Calculated properties

According to PBEsol+U+V (U and V by linear response), LiNi2CrO4 (space group P-1, triclinic) (element: Ni) has a highest PBEsol+U+V on-site magnetic moment of 2.58 Bohr magnetons.
At the PBEsol+U+V (U and V by linear response) level, Mn3W2Br12 (space group C2/m) (element: W) shows a highest PBEsol+U+V on-site magnetic moment of 4.57 Bohr magnetons.